When OsP4 (osmium tetraphosphide) [C222_1] is calculated with DFT-PBEsol, the formation energy is -0.4 eV/atom.

We ran DFT-r2SCAN on Cs2SrMnI2Br4 [I4/mmm] and found that its formation energy is -1.9 eV/atom.

We ran DFT-PBEsol on TaNi6Ga [P-6m2] and found that its formation energy is -0.3 eV/atom.

When ordered In0.5Al0.5Au [P4/mmm] is calculated with rMS-RPBEl, the formation energy is -0.2 eV/atom.